First-principles data

- Ga_Si near the a-SiO$_2$/a-InGaZnO$_4$ interface, 5.7 Å into the amorphous SiO2 from interface 1, at a site bonded to 4 O: hybrid DFT (HSE06) (remark: one site in one model; involves a charge at which the stack's own anions bond to each other; this method missed its lab check) defect level (+1/0) above E$_V$ of a-InGaZnO$_4$ 0.04 eV, (+1/0) charge transition level below the CBM of amorphous InGaZnO$_4$ 2.58 eV, defect level (+1/0) above E$_V$ of a-SiO$_2$ 0.80 eV, (+1/0) charge transition level below the CBM of amorphous SiO$_2$ 6.67 eV
- C_O near the a-Al$_2$O$_3$/a-InGaZnO$_4$ interface, 0.1 Å into the amorphous InGaZnO4 from interface 2: HISS (remark: one site in one model; one charge is only metastable; the glass itself may hold the carrier; includes a wider rearrangement of the stack; an unsure charge correction; its depth differs with its charge; the same calculation in HSE06 missed its lab check) defect level (+4/+3) above E$_V$ of a-InGaZnO$_4$ 3.77 eV, defect level (+2/+1) above E$_V$ of a-InGaZnO$_4$ 3.62 eV
- vacant Ga site with added H near the interface between amorphous HfO$_2$ and the amorphous InGaZnO$_4$ beneath it, 1.0 Å into the amorphous InGaZnO4 from interface 1: HISS (remark: one site in one model; includes a wider rearrangement of the stack; an unsure charge correction; a broken-symmetry spin state; its depth differs with its charge; the same calculation in HSE06 missed its lab check) defect level (+4/+1) above E$_V$ of a-InGaZnO$_4$ 1.80 eV